DFT results

Within r²SCAN+rVV10, C16H12CdCl2N4O2 [C2/c] is found to have an energy above the convex hull of 180 meV per atom, an E_coh per atom of 5.13 eV per atom and a density of 2.01 g/cm3.
Within r2SCAN meta-GGA, FeNiCuGe2 (iron nickel copper germanide) [Pmma, No. 51] is found to have a ħω_p of 2.44 eV, a Fermi velocity v_F (rms) of 2.77 ×10⁵ m/s, a ρ·λ of 24.8 ×10⁻¹⁶ Ω m², a minimum unscreened plasma frequency of 2.10 eV, a plasma frequency along the direction where it is highest of 2.99 eV and a product of bulk resistivity and mean free path (ρ_0λ) along the optimal axis of 16.2 ×10⁻¹⁶ Ω m².
Nb15Ru [Pm-3m] was studied in r2SCAN meta-GGA, where its Fermi-level density of states equals 1.18 per eV per atom.
Within r2SCAN meta-GGA, LiGaOS [Pmc21, No. 26] is found to have a sulfur electric field gradient (V_zz) of -9.45 ×10²¹ V/m², an asymmetry parameter η of the S EFG tensor of 0.56, an absolute value of the nuclear quadrupole coupling constant of sulfur of 15.9 MHz and a highest S NQR frequency of 8.33 MHz.
Within HSE06 hybrid DFT, Sr4Ti3IrO12 (strontium titanium iridium oxide) [P4/m, No. 83] is found to have a theoretical bandgap energy of 1.55 eV.
Within r2SCAN meta-GGA, Hf3Fe2Zn3 intermetallic [P-62m, No. 189] is found to have a mean atoms-in-molecules (AIM) basin volume for Hf of 15.0 Å3, a mean atoms-in-molecules (AIM) basin volume for Fe of 16.8 Å3 and a mean atoms-in-molecules (AIM) basin volume for Zn of 17.9 Å3.
NiMn15O32 [R-3m] was studied in r²SCAN+U shifted to the HSE06 gap, where its direct absorption onset at α = 1 μm⁻¹ equals 3.17 eV, its theoretical energy difference ΔE (absorption onset minus band gap) equals 0.17 eV, its direct absorption onset at α = 10 μm⁻¹ equals 3.75 eV, its coefficient of direct absorption for 589 nm light equals 0.00 per μm and its ideal solar conversion efficiency of a 0.5 micron thick PV cell without phonon-assisted absorption equals 2.8 %.
FeTa2Se5 (iron tantalum selenide) [Cmcm, No. 63] was studied in r²SCAN+rVV10, where its Fe 3d electron count per atom (filled states) equals 6.7, its normalized first moment of the occupied Fe 3d projected density of states about E_F equals -2.59 eV, its Ta 5d electron count per atom (filled states) equals 3.8, its Se 4p electron count per atom (filled states) equals 4.4 and its normalized first moment of the occupied Se 4p projected density of states about E_F equals -3.43 eV.
Ca2AgGe2 (calcium silver germanide) [P4/mbm, No. 127] was studied in r2SCAN meta-GGA, where its Ag 4d electron count per atom (filled states) equals 9.8, its normalized first moment of the occupied Ag 4d projected density of states about E_F equals -4.96 eV, its Ge 4s electron count per atom (filled states) equals 1.7, its normalized first moment of the occupied Ge 4s projected density of states about E_F equals -8.20 eV, its Ge 4p electron count per atom (filled states) equals 3.6 and its normalized first moment of the occupied Ge 4p projected density of states about E_F equals -2.10 eV.
AgInAl4Te8 [C2] was studied in r²SCAN with spin–orbit coupling, where its depth of the split-off band below the valence-band maximum equals 0.49 eV, its spin splitting of the valence band equals 0.00 meV, its valence-band spin-splitting coefficient α equals 0.10 eV Å, its spin splitting Δ_CB equals 4 meV and its spin-splitting coefficient α_CB equals 0.30 eV Å.
C34H32N4O8Zn2 [P-1, No. 2] was studied in r²SCAN+rVV10, where its first-order pressure coefficient of the electronic gap equals -46.8 meV/GPa, its theoretical hydrostatic deformation potential of the gap (dE_g/dlnV) equals 0.66 eV, its theoretical a_V (lowest direct gap) equals 1.28 eV and its bulk modulus (K) equals 14.1 GPa.
Within r2SCAN meta-GGA, HfNi6Ge4 [P-6m2] is found to have a mean atoms-in-molecules (AIM) basin volume for Hf of 14.1 Å3, a mean atoms-in-molecules (AIM) basin volume for Ni of 11.9 Å3 and a mean atoms-in-molecules (AIM) basin volume for Ge of 14.3 Å3.
Within r²SCAN+rVV10, ordered Cs0.5Rb0.5YbBi [P4mm, No. 99] is found to have an in-plane (ab) electron effective mass of 0.43 m_e and an electron effective mass along the c axis of 0.54 m_e.
V3Mo6Cr2 intermetallic [C2/m, No. 12] was studied in r2SCAN meta-GGA, where its theoretical bandgap energy equals 0.00 eV.
YV6Sn2Ge4 (yttrium vanadium tin germanide) [P6/mmm, No. 191] was studied in r2SCAN meta-GGA, where its Fermi-level density of states equals 0.26 per eV per atom.
LaNiAl9 intermetallic [P63/mmc, No. 194] was studied in r2SCAN meta-GGA, where its mean atoms-in-molecules (AIM) basin volume for La equals 23.7 Å3, its mean atoms-in-molecules (AIM) basin volume for Ni equals 29.5 Å3 and its mean atoms-in-molecules (AIM) basin volume for Al equals 15.6 Å3.